With DFT (r2SCAN), we obtain for Tl₈B₂Se₆BrCl (No. 38) a density of 6.65 g/cc, an energy above the lowest-energy combination of other phases of 12 meV/atom and an atomisation energy per atom of 3.14 eV atom⁻¹.
With DFT (PBEsol), we obtain for La₅YIn₂ (No. 139) a density of 6.97 g/cc and a N(EF) of 1.35 per eV per atom.
Measurements on TlF (Pbcm) find a density of 8.2 g/cm³. With optB86b-vdW, we obtain for TlF (No. 225) a density of 8.52 g/cc and an energy above the lowest-energy combination of other phases of 34 meV/atom.
With DFT (r2SCAN), we obtain for CsVF₆ (No. 148) a density of 3.64 g/cc, an energy above the lowest-energy combination of other phases of -150 meV/atom and an atomisation energy per atom of 4.44 eV atom⁻¹.
With r2SCAN+rVV10, we obtain for GaAlSb₂ (No. 26) a density of 4.90 g/cc, an energy above the lowest-energy combination of other phases of 12 meV/atom and an atomisation energy per atom of 3.30 eV atom⁻¹.
Calculations on Th₃O₅Br₂ (No. 12) with DFT (r2SCAN) yield a density of 6.93 g/cc and an atomisation energy per atom of 6.85 eV atom⁻¹.
Experiment gives HgBr2 (Cmc21) a density of 6.11 g/cm³ (298 K). Calculations on HgBr2 (R-3m) with r2SCAN+D4 yield a density of 6.17 g/cc and an energy above the lowest-energy combination of other phases of 26 meV/atom.
Calculations on YSnPSe (No. 160) with r2SCAN+rVV10 yield a density of 5.21 g/cc, an atomisation energy per atom of 4.69 eV atom⁻¹ and a N(EF) of 0.033 per eV per atom.